Calculated properties

Compound	Symmetry	Functional	Energy of mixing from Mg2Zn3O5 and Mg2Cd3O5 in the Cm structure [meV/atom]
Mg2ZnCd2O5	Cm	PBEsol	3.350